Computed values

HSE06 hybrid DFT predicts that interstitial N near the interface of SiO2 on Si3N4 (1.1 Å into the amorphous SiO2 from interface 2, bonded to 1 N + 1 Si at charge +1, bonded to 3 Si at charge -3) (remark: one site in one model; includes a wider rearrangement of the stack; the defect moves or rebonds away from this site; not converged with the cell's size; an unsure charge correction; this method missed its lab check) has a transition level above valence band of amorphous Si3N4 (-1/-3) of 2.75 eV, a transition level below conduction band of amorphous Si3N4 (-1/-3) of 1.70 eV, a transition level above valence band of amorphous SiO2 (-1/-3) of 5.08 eV and a transition level below conduction band of amorphous SiO2 (-1/-3) of 2.39 eV.